DFT results

r2SCAN+rVV10 run on vacuum-separated ZrO2 (001) slab containing 6 cation planes and constructed from the non-centrosymmetric orthorhombic structure (space group Pca2_1), polar axis c, 1×2 cell, with 2 × (OH⁻ added on the positive face and H⁺ added on the negative face), doped with 1 La for Zr and 1 F for O per 53 Å² cell, dopants in the middle layers (remark: not checked against measurements) finished: average effective coordination number (ECN) of lanthanum atoms = 6.1, mean La bond distance = 2.375 Å, avg. La partial charge (Bader) = 2.15 e, mean cation coordination number of F = 2, mean F bond distance = 2.170 Å, avg. F partial charge (Bader) = -0.81 e
r2SCAN+rVV10 run on a free-standing (111) film of 6 cation layers cut from monoclinic (P21/c) Hf0.5Zr0.5O2, Hf and Zr in alternate planes, bare, doped with 1 La for Hf and 1 interstitial H per 49 Å² cell, dopants in the second cation layer (remark: not checked against measurements) finished: average effective coordination number (ECN) of lanthanum atoms = 7.1, mean La bond distance = 2.444 Å, avg. La partial charge (Bader) = 2.18 e, minimum separation d_min between lanthanum and hydrogen atoms = 3.71 Å, mean Δ(bond vector) far from dopants = 0.01 Å